Simulation summary

Calculations on a (001)-oriented Ni2Cu surface (C2/c) (4.0 Å thin film) with HSE06 (remark: doubtful: it includes the strain energy of another functional's geometry) yield a surface energy γ of 1.24 J m-2.